ScMnO₃ (P6₃cm), Zr substituting for Sc (site 1 of 2), 1-in-6 replacement
functional: PBEsol
substitution energy: 0.3 eV

WMoSe₂Te₂ (P6̄m2), Sb substituting for Se, 1-in-8 replacement
functional: rev-vdW-DF2
substitution energy: 1.6 eV

Y2CN3Br (Cmmm), Ge substituting for N (next to 4 Y), 1 in 12
functional: PBEsol
remark: doubtful: it includes the strain energy of another functional's geometry
substitution energy: 6.6 eV

GeSi₂C₂Sn (P3m1), Ga substituting for Ge, 1-in-4 replacement
functional: PBE
remark: doubtful
substitution energy: 0.0 eV

SnBiSbSe₄, Ge substituting for Bi in a sheet, 1-in-4 replacement
functional: PBEsol
substitution energy: 0.7 eV

WMo₂S₃Se₃ (Cm), Br substituting for Se (next to 3 Mo), 1-in-9 replacement
functional: PBE+D3(BJ)
substitution energy: 1.1 eV

CuPt-type In₀.₅Ga₀.₅As, Sn substituting for In, 1-in-7 replacement
functional: r2SCAN
remark: doubtful
substitution energy: 1.2 eV

Ge₂Si (Pm), B substituting for Si (site 2 of 4), 1-in-8 replacement
functional: PET-MAD-S 1.6 (machine-learned potential)
substitution energy: 0.5 eV

Ta2O5 (Cmmm), W substituting for Ta, 1 in 8
functional: vdW-DF2
remark: doubtful: it includes the strain energy of another functional's geometry
substitution energy: 3.4 eV

GeSi2N4 (R3m), S substituting for N (site 4 of 4), 1 in 16
functional: MACE-MPA-0 (machine-learned potential)
substitution energy: 3.7 eV

BaTiO₃ (barium titanium oxide) (Pm3̄m), Sn substituting for Ti, 1-in-8 replacement
functional: r2SCAN
remark: doubtful: it includes the strain energy of another functional's geometry
substitution energy: 4.7 eV

ZrSnS₄ (P3m1), I substituting for S (site 3 of 8), 1-in-24 replacement
functional: LDA
remark: doubtful: it includes the strain energy of another functional's geometry
substitution energy: 0.4 eV

CuRh₂Se₄ (I4₁/amd), Bi substituting for Se, 1-in-16 replacement
functional: PBEsol
substitution energy: 0.8 eV

ordered Ga₀.₇₅Al₀.₂₅As (Amm2), Be substituting for Al, 1-in-4 replacement
functional: r2SCAN
remark: doubtful: it includes the strain energy of another functional's geometry
substitution energy: 1.2 eV

Hf₃ZrNb₄N₈ (P6̄m2), B substituting for N (next to 3 Hf and 3 Nb), 1-in-16 replacement
functional: WC
remark: doubtful: it includes the strain energy of another functional's geometry
substitution energy: 2.5 eV

GaAlB₂N₄ (Cm), In substituting for Ga, 1-in-4 replacement
functional: r2SCAN
remark: doubtful: it includes the strain energy of another functional's geometry
substitution energy: 3.1 eV

Co4GeSi3 (R3), Al substituting for Co (next to 6 Co, 1 Ge and 6 Si), 1 in 16
functional: MACE-MPA-0 (machine-learned potential)
substitution energy: 1.9 eV

Ga4Te3S (P1), Si substituting for Ga (site 4 of 4), 1 in 16
functional: MACE-MPA-0+D3(BJ) (machine-learned potential)
substitution energy: 0.7 eV

GaAlSb2 (R3m), Sn substituting for Al, 1 in 7
functional: SCAN
remark: doubtful: it includes the strain energy of another functional's geometry
substitution energy: 1.0 eV

AgI (silver monoiodide) (I4/mmm), S substituting for I, -0.8% (001) epitaxial strain, dopant fraction 1/16
functional: PBEsol
substitution energy: 1.1 eV

ordered Mg₀.₅Zn₀.₅O (P3m1), Cu substituting for Zn (site 1 of 2), 1-in-8 replacement
functional: PBE
remark: doubtful: it includes the strain energy of another functional's geometry
substitution energy: 2.8 eV

ordered Ge₁.₅Si₁.₅N₄ (P6̄), C substituting for N (next to 3 Ge), 1-in-16 replacement
functional: PBE
substitution energy: 2.4 eV

Ga4Te3Se (P-3m1), Sb substituting for Te (site 3 of 3), 1 in 18
functional: r2SCAN+rVV10
remark: doubtful: it includes the strain energy of another functional's geometry
substitution energy: 1.2 eV

fcc nickel, Cu substitutional, 1-in-27 replacement
functional: LDA
substitution energy: 0.2 eV